Computed values

PBEsol+U gives TiSi3O8 (R-3m, rhombohedral) (R-3m ordering, 50% unlike pairs) (remark: doubtful: it includes the strain energy of another functional's geometry) an energy measured from that of the R3m ordering with an unlike-pair fraction of 50% of 0.177 meV atom⁻¹.